When Si-Ge bond breaking by F⁻(aq) in SiGe modeled as a SiH₂(OH)-Ge(SiH₃)₃ cluster (1 M etchant, 3 more waters treated explicitly, associative channel) is calculated with ωB97M-V/SMD//B3LYP-D4 (remark: this method missed its lab check), the relative free energy of the product complex (PC) at 25 °C, with the sum of the isolated reactants set to zero is -36.7 kJ mol⁻¹.
We ran r2SCAN meta-GGA on an O atom (bonded to 3 In and 1 Ga; to 2 In and 1 Ga without the defect; 3.63 Å from the defect) at interstitial H (charge +1; as a hydroxyl; nearest metals In at 2.5 Å, In at 2.7 Å, In at 2.7 Å, In at 2.9 Å and In at 3.0 Å) in amorphous oxide of In and Ga in the atomic ratio 3:1 (remark: such values missed their lab check; a learned potential made the glass; includes a lasting rearrangement of the glass) and found that its nuclear quadrupole coupling constant C_Q of ¹⁷O is 4.18 MHz and its asymmetry parameter η of the electric field gradient tensor is 0.74.
When the nitrogen monovacancy (V_N) in cubic BN (charge state +1) is calculated with HSE06 hybrid DFT (remark: from a small supercell, whose images affect the defect strongly; a lower structure may have been missed; this charge state may not be the stable one), the distance of the 4 nearest-neighbour B atoms from the vacant lattice site is 1.65 Å.
We ran DFT-LDA on monoclinic ZrO₂, space group P21/c, doped with barium (6.25% of cation sites) and containing 3.12% compensating oxygen vacancies (epitaxially strained to the (001) plane of the polar phase at 0% biaxial strain, in its own lowest-energy orientation, single Zr₃₀Ba₂O₆₂ SQS) (remark: not checked against measurements) and found that its smallest of the three pseudocubic lattice parameters is 5.012 Å, its second-longest pseudocubic lattice parameter is 5.248 Å and its longest edge of the pseudocubic cell is 5.254 Å.
When the reaction [C6H17N2Si]* + Mo(NMe2)4 → NMe2* + [C6H17N2Si]Mo(NMe2)3* (Mo(NMe2)4 = tetrakis(dimethylamido)molybdenum) at a full inhibitor layer of bis(dimethylamino)dimethylsilane (bound by SiMe2(NMe2)2 → SiC6H17N2* + ½ H2; 2.0 per nm²) on clean Mo(110) surface (1.54 nm² supercell, gas pressure 10 Pa) is calculated with transition-state theory on r²SCAN+rVV10 (remark: not checked against measurements; a structure isn't fully relaxed; from a constrained structure, not a true saddle; with estimated vibrations), the log10 A (s⁻¹), reaction from the adsorbed state, 250 °C is 9.4 and the log10(k/s⁻¹) from the adsorbed state at 250 °C is -24.7.
When cubic rocksalt (B1) GaN with 50% indium substitution on the cation sublattice (relaxed lattice parameters and positions (zero stress), one Ga₂₄In₂₄N₄₈ SQS, no configurational averaging) is calculated with DFT-LDA (remark: not checked against measurements), the a is 4.456 Å.
When an O atom (bonded to 2 In and 1 Ga; 3.92 Å from the defect) at interstitial H (charge +1; as a hydroxyl; nearest metals Zn at 2.4 Å, In at 2.5 Å, Zn at 2.5 Å, In at 2.6 Å and In at 2.6 Å) in amorphous indium gallium zinc oxide with an atomic ratio of In:Ga:Zn = 4:2:3 is calculated with r2SCAN meta-GGA (remark: such values missed their lab check; a learned potential made the glass), the nuclear quadrupole coupling constant C_Q of ¹⁷O is 4.68 MHz and the asymmetry parameter η of the electric field gradient tensor is 0.60.
When interstitial N in alpha-quartz SiO2 (space group P3221) (net spin 1 μB at charge -2 and 0 μB at charge -3, in a metastable form at charge -3) is calculated with HISS (remark: one charge is never the lowest (negative U); an unsure charge correction; one vibration describes it poorly; such values missed their lab check), the HR factor, q = -2, starting at the q = -3 geometry is 93, the effective vibrational energy ħΩ of the charge -2 state along the -2/-3 configuration coordinate is 21 meV, the HR factor, q = -3, starting at the q = -2 geometry is 66, the effective vibrational energy ħΩ of the charge -3 state along the -2/-3 configuration coordinate is 30 meV and the luminescence band width at 0 K for capture of a hole by the defect with charge -3 is 0.55 eV.
We ran rev-vdW-DF2 with spin-orbit coupling on an anti-aligned HfSe₂ bilayer in the AbC AcB registry (under +4% biaxial strain, stacking listed bottom to top, anions in uppercase) (remark: not checked against measurements) and found that its VBM at Γ relative to the vacuum level above is -5.769 eV, its layer 1 character of the valence-band maximum (bottom layer = 1) is 68 %, its layer 2 character of the valence-band maximum (bottom layer = 1) is 32 %, its CB edge position (M point) vs. top vacuum level is -5.085 eV, its layer-projected weight of the conduction band minimum (CBM) on layer 1 from the bottom is 23 % and its layer-projected weight of the conduction band minimum (CBM) on layer 2 from the bottom is 77 %.
When an O vacancy with added Cl near the interface of amorphous Al2O3 on amorphous InGaZnO4 (0.6 Å into the amorphous Al2O3 from interface 1) is calculated with HISS (remark: one site in one model; a lower structure may be missing; not checked against measurements), the energy change on passivation, atoms exchanged with Cl₂ molecules, Fermi level at midgap of amorphous InGaZnO₄ (negative if exothermic) is 0.62 eV and the passivation reaction energy with HCl as source and 1/2 H₂ as by-product, E_F at mid-gap of amorphous InGaZnO₄ (negative if exothermic) is 1.64 eV.
When the recoil ejection of SiCl from the surface of Si(111) with singly terminated top-layer atoms (0.9 per nm² carrying Cl instead of H, any others keeping H) (center-of-mass impulse on SiCl along the outward normal, with its Si atom 2.09 Å below the highest atom and 3 Si-Si bonds to the substrate, cell area 1.15 nm², T = 0 K) is calculated with r²SCAN molecular dynamics (remark: not checked against measurements), the kinetic energy left in the outward centre-of-mass motion of SiCl once free of the surface, estimated for a recoil of 9.622 eV is 0.45 eV.
We ran HSE06//r²SCAN+rVV10 on the reaction HCl(g) → HCl(surface, split or whole) on initially clean Ge(100)-p(2×2) with buckled dimers after adsorption of 3.1 HCl molecules per nm² (surface area of 1.28 nm² per cell) (remark: r2SCAN+rVV10 missed its lab check on metals) and found that its mean differential reaction energy over the range from zero to this coverage is -1.79 eV and its interval-averaged reaction energy (coverage from 1.6/nm² to the current coverage) is -1.82 eV.
We ran DD-RSH-CAM on a Hf substitutional on As (HfAs) in As₂Se₃ (space group C2/m) (4i site, CN = 6 (Se), mean d = 2.68 Å) (remark: this method missed its lab check) and found that its max. stable charge state q is 1 e and its lowest stable charge state is -1 e.
We ran r2SCAN meta-GGA on Ru on Ga's site in wurtzite GaN (space group P63mc) (remark: the spin is unsure) and found that its number of unpaired electrons per defect of charge +3 is 2, its number of unpaired electrons per defect of charge +2 is 1, its number of unpaired electrons per defect of charge +1 is 0.0, its number of unpaired electrons per defect of charge 0 is 1, its μ_Ru in the PAW sphere at defect charge state q = +3 is 1.08 Bohr magnetons and its μ_Ru in the PAW sphere at defect charge state q = +2 is 0.61 Bohr magnetons.
We ran rev-vdW-DF2 on C₂H₅* + O* → C₂H₄* + OH* on Pt(111) and found that its transition-state C–H bond length for the bond being broken is 1.33 Å, its length of the forming H-O bond in the transition state is 1.47 Å, its abs(ν_imag) at the TS, rigid slab is 1115 1/cm, its net Bader charge on the adsorbate in the activated complex is -0.49 e and its zero-point energy contribution to the forward activation barrier is -0.14 eV.
We ran B2GP-PLYP-D3(BJ)//ωB97X-D3(BJ) on the polar dissociation of an isolated W(PF₃)₂ molecule to W(PF₃)⁺ and PF₃⁻ by electron impact (remark: not checked against measurements) and found that its E_th (thermochemical, 0 K) is 9.23 eV.